DFT results

Formula; Symmetry; Method; Remark; Energy of mixing from YAs and YBi in the Fm-3m structure [meV/atom]
Y₄Bi₃As; Pm3̄m; LAK; doubtful: it includes the strain energy of another functional's geometry; 72.52